Simulation summary

r²SCAN predicts that the (10-1) face of α-dizirconium oxide phosphate has an IP of 7.12 eV.

r2SCAN+rVV10 predicts that the (001) face of CsSnTeSe₂ in P-1, no. 2 has an IP of 4.43 eV.